Computed values

* gaseous OsI4, name: osmium tetraiodide: G0W0@ωB97X-D3(BJ)//ωB97X-D3(BJ) (remark: not checked against measurements) binding energy of occupied level 1 (counted from the highest, with levels of like energy grouped) 8.0 eV, binding energy of occupied level 2 (counted from the highest, with levels of like energy grouped) 9.6 eV, binding energy of occupied level 3 (counted from the highest, with levels of like energy grouped) 10.8 eV, binding energy of occupied level 4 (counted from the highest, with levels of like energy grouped) 11.9 eV, binding energy of occupied level 5 (counted from the highest, with levels of like energy grouped) 12.0 eV, binding energy of occupied level 6 (counted from the highest, with levels of like energy grouped) 12.8 eV
* gaseous BMe2(OH), name: hydroxydimethylborane: G0W0@ωB97X-D3(BJ)//ωB97X-D3(BJ) binding energy of occupied level 1 (counted from the highest, with levels of like energy grouped) 11.2 eV, binding energy of occupied level 2 (counted from the highest, with levels of like energy grouped) 12.8 eV, binding energy of occupied level 3 (counted from the highest, with levels of like energy grouped) 12.9 eV, binding energy of occupied level 4 (counted from the highest, with levels of like energy grouped) 13.6 eV, binding energy of occupied level 5 (counted from the highest, with levels of like energy grouped) 13.8 eV, binding energy of occupied level 6 (counted from the highest, with levels of like energy grouped) 14.8 eV
* gaseous SnCl2(NMe3), name: dichloro(trimethylamine)tin: G0W0@ωB97X-D3(BJ)//ωB97X-D3(BJ) binding energy of occupied level 1 (counted from the highest, with levels of like energy grouped) 8.9 eV
* gaseous H2Se, name: hydrogen selenide: G0W0@ωB97X-D3(BJ)//ωB97X-D3(BJ) binding energy of occupied level 1 (counted from the highest, with levels of like energy grouped) 9.7 eV, binding energy of occupied level 2 (counted from the highest, with levels of like energy grouped) 12.9 eV, binding energy of occupied level 3 (counted from the highest, with levels of like energy grouped) 14.7 eV